1. gas-phase reaction GaEtCl2 → GaEtCl + Cl: PBE0-D3(BJ) R(Ga-Cl_LG) in the reactant, LG = leaving group 2.134 angstrom, total bond order to the leaving ligand (Wiberg-Mayer analysis) 0.97, relaxed force constant of the bond that breaks 234 N/m, q_Bader(leaving ligand) in the reactant -0.59 e, vertical electronic dissociation energy (unrelaxed fragments) 433 kJ mol⁻¹
2. tetragonal ZrO2 in P42/nmc with non-compensating O vacancies at 3.12% of the O sites, clamping: polar-phase (001) plane at -2% biaxial strain, orientation: lowest in energy for this phase, cell: Zr32O62: DFT (LDA) (remark: not checked against measurements) tr(ε_∞)/3 6.28
3. first transition state in the aqueous cleavage of the Si-Cl bond of Si(OH)3-Cl by water, 3 further explicit waters, in pure water, associative path; at this point: Si-O forms: B3LYP-D4/C-PCM distance between the central Si and the leaving Cl 2.165 angstrom, magnitude of the imaginary wavenumber 150 1/cm, forming Si–O bond distance 2.238 angstrom, angle between the forming bond and the leaving-group bond 176 deg
4. monoclinic (P21/c) HfO2 with Ti on 6.25% of the cation sites, clamped to the polar phase's (111) plane at 0% biaxial strain, in its own lowest orientation, one quasi-random Hf30Ti2O64 cell: DFT-PBEsol (remark: not checked against measurements) average low-frequency dielectric constant at constant strain 26.0, low-frequency clamped dielectric constant normal to the film, long axis at about 55° and twofold axis at about 55° to the normal, normal within its acute angle 21.8, tr(ε_∞)/3 5.05, smallest principal component of the clamped static dielectric tensor 16.8, intermediate principal component of the static permittivity tensor (clamped) 24.5, largest principal static dielectric constant at fixed strain 36.6